At the GGA-PBEsol level, Na substituting for Sr in SrCuSeF (space group P4/nmm) (25% Na) (remark: doubtful) shows a cell spin magnetic moment of 0.252 μ_B and a largest single-site spin moment (m<sub>max</sub>) of 0.032 μ_B. According to GGA-PBEsol, B substituting for C in KCN6O2 (space group P-1) (1 in 4) has a cell spin magnetic moment of 1 μ_B and a largest single-site spin moment (m<sub>max</sub>) of 0.129 μ_B. At the r²SCAN level, neutral interstitial Cl (Cl<sub>i</sub>) in Rb<sub>2</sub>PdF<sub>2</sub>Cl<sub>2</sub> (space group Cmmm) (28 atoms per supercell) shows a cell spin magnetic moment of 1 μ_B and a largest single-site spin moment (m<sub>max</sub>) of 0.250 μ_B. According to PBEsol+U, neutral interstitial F (F<sub>i</sub>) in Ba<sub>2</sub>CuWO<sub>6</sub> (barium copper tungsten oxide) (space group I4/mmm) (30 atoms per supercell) has a cell spin magnetic moment of 2 μ_B and a largest single-site spin moment (m<sub>max</sub>) of 0.557 μ_B. At the AM05 level, an As-on-Mg substitution (AsMg) in rocksalt MgO (1 out of 27) shows a cell spin magnetic moment of 1 μ_B and a largest single-site spin moment (m<sub>max</sub>) of 0.436 μ_B. According to HSEsol, a neutral vacant Sr site (VSr) (site 1 of 2) in Sr<sub>3</sub>TiFe<sub>2</sub>O<sub>9</sub> (strontium titanium iron oxide) (space group P-3m1) (45 atoms per supercell) has a cell spin magnetic moment of 22 μ_B and a largest single-site spin moment (m<sub>max</sub>) of 3.410 μ_B. According to r²SCAN, a Cl-on-Se substitution (ClSe) in AgAlGeSe<sub>4</sub> (space group I-4) (1 out of 20) has a cell spin magnetic moment of 1 μ_B and a largest single-site spin moment (m<sub>max</sub>) of 0.238 μ_B. According to r²SCAN, an O-on-F substitution (OF) (4-fold site) in Rb<sub>2</sub>KMnF<sub>6</sub> (rubidium potassium manganese fluoride) (space group I4/m) (1 out of 18) has a cell spin magnetic moment of 11 μ_B and a largest single-site spin moment (m<sub>max</sub>) of 3.441 μ_B. According to HSE06+SOC, a neutral vacant P site (VP) (next to 2 B) in AlB<sub>2</sub>P<sub>2</sub>As (space group Cmc2<sub>1</sub>) (72 atoms per supercell) has a cell spin magnetic moment of 1 μ_B, a largest single-site spin moment (m<sub>max</sub>) of 0.249 μ_B and a largest single-atom μ<sub>orb</sub> (magnitude) of 0.001 μ_B. According to rVV10, an As-on-S substitution (AsS) (4-fold site) in BiSbOS<sub>2</sub> (space group Cmme) (1 out of 12) (remark: doubtful) has a cell spin magnetic moment of 0.226 μ_B and a largest single-site spin moment (m<sub>max</sub>) of 0.058 μ_B. At the GGA-PBEsol level, a Ca-on-Zr substitution (CaZr) in polar orthorhombic ZrO<sub>2</sub> (dopant: Ca, 25%) shows a cell spin magnetic moment of 2 μ_B and a largest single-site spin moment (m<sub>max</sub>) of 0.525 μ_B. At the mBEEF level, neutral interstitial Y (Y<sub>i</sub>) in melilite-type Be<sub>2</sub>Y<sub>2</sub>SiO<sub>7</sub> (48 atoms per supercell) shows a cell spin magnetic moment of 1 μ_B and a largest single-site spin moment (m<sub>max</sub>) of 0.575 μ_B. According to EV93, a Zr-on-Zn substitution (ZrZn) in gahnite (ZnAl<sub>2</sub>O<sub>4</sub>) (1 out of 8) has a cell spin magnetic moment of 1.921 μ_B and a largest single-site spin moment (m<sub>max</sub>) of 1.238 μ_B. According to HSE, a neutral vacant Hf site (Va<sub>Hf</sub>) (site 2 of 2) in Hf<sub>2</sub>TiVO<sub>8</sub> (hafnium titanium vanadium oxide) (space group Pmmm) (36 atoms per supercell) has a cell spin magnetic moment of 1 μ_B and a largest single-site spin moment (m<sub>max</sub>) of 0.500 μ_B. According to optB86b-vdW, a P-on-Ge substitution (PGe) in SrMgGe (strontium magnesium germanide) (space group Pnma) (1 out of 8) (remark: doubtful) has a cell spin magnetic moment of 0.105 μ_B and a largest single-site spin moment (m<sub>max</sub>) of 0.003 μ_B. At the r²SCAN level, a neutral vacant P site (VP) in Y<sub>3</sub>PO<sub>3</sub> (space group P-1) (28 atoms per supercell) shows a cell spin magnetic moment of 1 μ_B and a largest single-site spin moment (m<sub>max</sub>) of 0.055 μ_B.